formula  method  remark  rate per path of exchange with a surface atom (25 °C) [s⁻¹]  rate per path of exchange with a surface atom (100 °C) [s⁻¹]  rate per path of exchange with a surface atom (250 °C) [s⁻¹]  rate per path of exchange with a surface atom (400 °C) [s⁻¹]
a single Al adatom on Al(111) with Mg in a quarter of its top layer  transition-state theory on r2SCAN+rVV10  not checked against measurements; the added element's arrangement is assumed; the prefactor is assumed, and may be tenfold off  1.4  550  480000  2.1e+07
Ti/Au(111) (single adatom, 1.5% biaxial compression)  transition-state theory on PBEsol with r2SCAN+rVV10's prefactor  not checked against measurements; the adatom is metastable, as it's lower once it enters or rearranges the surface; the prefactor is assumed, and may be tenfold off  110000  3.5e+06  1.7e+08  1.5e+09